Computed values

LaMg4Cu (P-62m), crystal structure from r2SCAN; DFT-r2SCAN; a-axis ρ₀λ figure of merit in the constant-mean-free-path approximation 36.2 ×10⁻¹⁶ Ω m²; (ρ₀λ)_c, constant mean free path 9.89 ×10⁻¹⁶ Ω m²; ρλ product (constant mean free path, from the direction-averaged conductivity) 19.2 ×10⁻¹⁶ Ω m²
free-standing (010) nanosheet of β-Ga2O3 (C2/m) containing 10 layers of cations, indexing cell 12.2 × 3.0 × 5.8 Å, biaxial strain: +2%, adsorbates: none; PBEsol on r²SCAN+rVV10 geometries (remark: not checked against measurements); surface energy γ (mean of both faces, relative to the equally strained crystal) 1.33 J/m^2; energy relative to the bulk β (C2/m) phase without strain 319.4 meV per cation; energy of the equally strained crystal that it was cut from relative to the bulk β (C2/m) phase without strain 19.9 meV per cation; abs(E_vac(top face) − E_vac(bottom face)) 0.00 eV
gaseous MgF(OH), name: fluoro(hydroxo)magnesium; ωB97M-V//ωB97X-D3(BJ) (remark: not checked against measurements); IE_v 11.33 eV; adiabatic ionization energy 10.82 eV; EA (vertical) 0.07 eV; AEA 0.39 eV; VDE of the anion 0.97 eV
IGZO (P2/m), gallium antisite on the zinc site adjacent to a nitrogen atom occupying an oxygen lattice site, cation-ordered phase, lowest-total-energy configuration at each defect charge; DFT-HSE06 (remark: not checked against measurements); lowest principal value of the force dipole tensor at defect charge q = 0 (positive when it dilates the crystal) -2.4 eV; middle principal value of the elastic dipole tensor Pij at q = 0 (positive = expands the crystal) -1.9 eV; P1 in the 0 charge state (elastic dipole principal values ordered P1 ≥ P2 ≥ P3, positive for dilatation of the crystal) 0.5 eV
clean Cu(111) compared with amorphous Al2O3 with an OH density of 7.2 nm⁻², initial uptake of isopropoxodimethylaluminium after the inhibitor acetic acid (100 Pa; a full layer wherever it stays), precursor pressure at the surface 10 Pa; transition-state theory on optB88-vdW//r²SCAN+rVV10 (no better than guessing on published processes) (remark: r2SCAN+rVV10 missed its lab check on sticking probabilities; first steps on ideal surfaces, not a film's selectivity; one patch of a glass that a learned potential made; the limits are for a further step that takes 1 s or no time; the slab has a lower form; this approach missed its lab check on selectivity; uptake on Al2O3 may be too low; uptake on Cu(111) is rough); lower bound on the base-10 logarithm of the uptake rate on Cu(111) relative to Al2O3 at 150 °C 15.3; upper estimate of log10 of the uptake rate on Cu(111) relative to Al2O3 at 150 °C 16.4
TiN(100) (clean surface), reaction [C2H5O]* + Ru(EtCp)2 → EtCp* + [C2H5O]Ru(EtCp) (Ru(EtCp)2 = bis(ethylcyclopentadienyl)ruthenium) at a full inhibitor layer of ethanol (bound by EtOH → C2H5O* + ½ H2; 6.7 per nm²), less one molecule per cell,, simulation cell cross-section 1.78 nm²; rev-vdW-DF2//r²SCAN+rVV10 (remark: not checked against measurements; a lower path may exist; from a constrained structure, not a true saddle); ΔETS (vs. separated reactants) 5.65 eV
disordered RuO2 layer on Ru(0001), with 3.8 OH per nm² (a model of ruthenium's native oxide), reaction MoCl5 → MoCl4* + Cl* at a full inhibitor layer of acetic acid (bound by AcOH + OH* → C2H3O2* + H2O; 3.8 per nm²), less one molecule per cell,, 1.57 nm² cell; r²SCAN+rVV10 (remark: one patch of a glass that a learned potential made; the reference layer relaxed to a lower form); transition-state Bader charge of the reacting Ru atom 1.56 e; transition-state Bader charge of the reacting Mo atom 2.18 e; transition-state Bader charge of the reacting Cl atom -0.44 e
a single Mn adatom on monolayer WSe2; r²SCAN+rVV10 (remark: this method missed its lab check on metal adatoms); energy of adsorption from the free atom (negative for stable adsorption) -0.526 eV
ZnF2(110) surface with one added formula unit of ZnF2, reaction Zn(acac)* + F* + Hacac(g) → Zn(acac)2* + HF(g) at the added Zn atom (originally bonded to 5 F), 1.65 nm^2 surface supercell; ωB97M-V//r²SCAN+rVV10 (remark: not checked against measurements); ΔE_uptake of the ligand -0.57 eV
a-In-Zn-O (cation ratio In:Zn = 1:2), O atom (neighbours Zn at 1.96 Å (which has 4 O), Zn at 2.02 Å (4 O), Zn at 2.02 Å (5 O), In at 2.16 Å (5 O); 2.48 Å from the defect) at interstitial H (charge 0; as H on metal; nearest metals Zn at 1.7 Å, In at 2.1 Å, In at 2.5 Å, Zn at 2.9 Å and Zn at 3.0 Å); LAK on r²SCAN geometries (remark: a learned potential made the glass; the structure isn't a minimum in HSE06; this form is never the stable one in HSE06); l = 0 component of the spin population in the atom's PAW augmentation sphere 0.004 electrons; p-orbital spin population in the atom's PAW sphere 0.128 electrons
gas-phase reaction AlEt3 → AlEt2 + Et; PBE0-D3(BJ); reactant Al-C distance to the leaving group 1.967 Å; sum of Wiberg-Mayer bond orders to the leaving ligand 0.82; relaxed force constant (1/compliance constant) of the scissile bond 216 N/m; Bader charge of the leaving ligand in the reactant -0.76 e; electronic dissociation energy to unrelaxed fragments 356 kJ/mol
Ca2Os3B5 (C2), r²SCAN geometry, b < c < a setting; r²SCAN + Boltzmann transport with a constant relaxation time (remark: this method missed its lab check on Hall coefficients for a constant mean free path; the mean Hall coefficient's sign depends on the scattering that is assumed); direction-averaged ordinary low-field Hall coefficient RH at 295 K (negative for electrons) 0.175 ×10⁻¹⁰ m³/C
gas-phase reaction ZnPh2 → ZnPh + Ph; ωB97M-V//PBE0-D3(BJ) (remark: not checked against measurements); DH_298 (bond dissociation enthalpy) 350.5 kJ/mol; reaction Gibbs free energy at 298 K and 1 bar 295 kJ/mol; reaction Gibbs free energy at 500 K and 1 bar 255 kJ/mol; reaction Gibbs free energy at 700 K and 1 bar 215 kJ/mol
gaseous CFCl2I⁻, doublet, anion of: dichlorofluoroiodomethane; ωB97X-D3(BJ); ∠F–C–I 106 °
Mg/Zr co-substituted wurtzite AlN with cation-site fractions of 16.7% Mg and 16.7% Zr, (0001) thin film under +1% biaxial strain, one quasirandom Al32Mg8Zr8N48 supercell, monodomain state; r²SCAN+rVV10 (remark: this method missed its lab check); clamped-film piezoelectric coefficient d33,f along the film normal 12.94 pm/V
low-cristobalite SiO2(101) (single-silanol coverage: 4.9 nm⁻²), band of the bend of OH bonded to Hf and Si (mixed with the wag of NH2 bonded to Hf and N; 2 modes per cell) at the reacting site after the step O-HfCl3* + N2H4 → O-HfCl2(NHNH2)* + HCl (earlier: HfCl4 binds at O-H and loses Cl as HCl), supercell cross-section 1.6 nm²; DFT-PBEsol (remark: such values missed their lab check in r2SCAN+rVV10; the product may have lower forms); intensity-weighted band center in the harmonic approximation 1048 cm⁻¹
the Σ5 (210)[001] symmetric tilt grain boundary in fcc Cu; RPBE (remark: the same calculation in r2SCAN missed its lab check); γGB 0.813 J/m^2
the gas-phase dissociation GaMe(NH2)2 → GaMe(NH2) + NH2; ωB97M-V//ωB97X-D3(BJ) (remark: not checked against measurements); bond dissociation energy at 0 K 3.88 eV
free pair of neutral antimony and tantalum atoms, CM-frame energies, classical scattering off the repulsive wall of the lowest electronic state found; scalar-relativistic Hartree-Fock (remark: not checked against measurements); diffusion cross section at 100 eV 5.77 Å²; diffusion cross section at 300 eV 3.67 Å²; diffusion cross section at 1000 eV 2.08 Å²; diffusion cross section at 3000 eV 1.17 Å²
molybdenum mononitride (Pnma), titanium diffusing by the vacancy mechanism, on the Mo site, paired with a V_Mo, axes b < c < a; optB86b-vdW on r²SCAN geometries (remark: the same calculation in r2SCAN missed its lab check; the perfect host can distort, which makes this less sure); diffusion activation energy at constant vacancy concentration 2.87 eV
loss of one H atom from adsorbed CH2NCH2 to the surface, forming CH2NCH* and H*, on Si-terminated MoSi2(112) in the tetragonal phase; harmonic transition-state theory on r²SCAN+rVV10//rev-vdW-DF2 (remark: the same calculation in rev-vdW-DF2 missed its lab check on barriers); log10(k1/s⁻¹), forward step, T = 200 °C 1.8; log10(k1/s⁻¹), forward step, T = 300 °C 3.8; log10(k1/s⁻¹), forward step, T = 400 °C 5.2; log10 of the site-normalized backward rate constant in s⁻¹ at unit coverages, 300 °C 5.2
4-atom silver cluster adsorbed on θ-TaN(0001) whose next N sites are all filled by NH, energetically best mounded or standing shape; DFT-PBEsol (remark: an idealized termination); smallest Ag-Ag separation within the cluster 2.60 Å; nearest-neighbour distance to surface H 2.20 Å; net atomic charge summed over the cluster, Bader method -0.02 e; ms of the cluster (Hirshfeld, net) 0.0 μB; metal–support adhesion energy of the whole cluster, with the free cluster held in its adsorbed shape (positive if bound) 1.04 eV
Zn-site-doped ZnO (P63mc, [Nb]/([Nb]+[Zn]) = 2.78%, N_Nb = 1.2×10²¹ cm⁻³), periodic array of neutral dopants, at the undoped r2SCAN lattice, site symmetry m, no spin-orbit coupling; DFT-r2SCAN (remark: not checked against measurements; another form is close in energy, and other methods may prefer it; dopant states pin the Fermi level, so the carrier count is an estimate); doping-induced valence band edge shift (aligned at the host cores) -0.022 eV; retained spectral weight at the valence band maximum (VBM) 85 %; Nb character of the VBM 0.1 %; spin splitting at the top of the valence band (E_minority − E_majority) 0.003 eV; host-core-aligned shift of the conduction band minimum (CBM) with doping -0.019 eV; spectral weight retained by the conduction band edge 97 %
amorphous HfO2 with 6.7 OH per nm², surface O atom (bonded to H and 2 Hf, and to Zr of the adsorbate; 2.2 Å below the adsorbate-free surface's top heavy atom) beside intact adsorbed ZrCl4, coverage 0.84 per nm²; HSE06 ΔSCF on r²SCAN+rVV10 geometries (remark: its lab check passed, but had no case like this; one small patch, and a learned potential made the glass; a bond of the surface opens); binding energy Eb of the oxygen 1s level with respect to the vacuum level of the surface without adsorbates (calibrated to one measured line) 536.67 eV; O 1s core-level shift with respect to the substrate line 2.33 eV
amorphous In-Ga-Zn-O (In:Ga:Zn = 1:2:1), Zn atom (bonded to 4 O; 2.48 Å from the defect) at interstitial H (charge -1; as a hydroxyl; nearest metals Zn at 2.5 Å, Zn at 2.5 Å, Zn at 2.5 Å, Ga at 3.2 Å and Ga at 3.2 Å); HSE06 on r²SCAN geometries (remark: such values missed their lab check; a learned potential made the glass; metals trap two of the electrons, and in HSE06 such forms are almost never as stable as charge +1; includes a lasting rearrangement of the glass); ⁶⁷Zn quadrupolar coupling constant C_Q -24.3 MHz
amorphous Al2O3 with 7.2 OH per 100 Å² of surface, Hf(NO3)4 adsorbed, simulation cell cross-section 1.11 nm²; r²SCAN+rVV10 (remark: not checked against measurements; includes a surface proton's move; one patch of a glass that a learned potential made; the slab has a lower form); E_ads of the molecule (negative = bound) -2.38 eV
initially clean anatase TiO2(101) after adsorption of 5.2 HF/nm², reaction HF(g) → HF(surface, split or whole), 1.16 nm^2 surface supercell; r²SCAN+rVV10 (remark: not checked against measurements); mean ΔE_rxn from zero up to this coverage -1.40 eV; ΔEr averaged over the coverage interval starting at 3.4 nm⁻² and ending at this coverage -1.45 eV
amorphous Al2O3 between Ru(0001) electrodes, O atom (bonded to 3 Al at 1.76 to 1.89 Å; 3.7 Å into the amorphous Al2O3 from the electrode's outer plane) in a stack; PBEsol ΔSCF on r²SCAN geometries (remark: atoms' shifts narrowly missed their lab check; one small model of the interface; the stack has a lower, rebuilt form; the shift's zero is unsure by a few tenths of an eV); ΔBE(O 1s) vs. the mean in amorphous Al2O3 at 3–5.5 Å from the metal 0.34 eV; initial-state contribution to the O 1s core-level shift relative to the mean line in the amorphous Al2O3 at 3 to 5.5 Å from the metal 0.36 eV; core-hole screening contribution to the O 1s shift with respect to the average line in the amorphous Al2O3 between 3 and 5.5 Å from the metal -0.02 eV
the gas-phase dissociative ionization e⁻ + Zr(iPr)Cl3 → ZrCl3⁺ + iPr + 2 e⁻; B2GP-PLYP-D3(BJ)//ωB97X-D3(BJ) (remark: not checked against measurements); 0 K thermochemical threshold energy 10.57 eV
glassy Si2N2O, one Ne atom, min.-energy site, 1 cell, d(center–nearest atom) = 2.74 Å in pristine glass, min. contact d(Ne···O) = 2.76 Å; r²SCAN on r²SCAN+rVV10 geometries (remark: not checked against measurements; a learned potential made the glass); gas insertion energy E_ins (w.r.t. the free gas, negative for binding) -0.01 eV
monoclinic (P21/c) Hf0.5Zr0.5O2 with Gd on 6.25% and Si on 3.12% of cation sites and compensating vacancies on 1.56% of O sites, zero pressure, one Zr15Hf14Gd2SiO63 SQS; HSE06 on r²SCAN+rVV10 geometries (remark: not checked against measurements; 4f levels left out); highest occupied state relative to that of the ferroelectric Pca2_1 phase (anion alignment) 0.03 eV; anion-aligned conduction band edge, with the polar Pca21 phase's conduction band edge as zero 0.22 eV
free pair of neutral lithium and gallium atoms, lowest electronic state found, head-on collision, vs. center-of-mass energy; scalar-relativistic ωB97M-V (remark: not checked against measurements); distance of closest approach r0 at E = 1 eV 1.768 Å; distance of closest approach r0 at E = 3 eV 1.518 Å; distance of closest approach r0 at E = 10 eV 1.189 Å; distance of closest approach r0 at E = 30 eV 0.900 Å; distance of closest approach r0 at E = 100 eV 0.646 Å; distance of closest approach r0 at E = 300 eV 0.4414 Å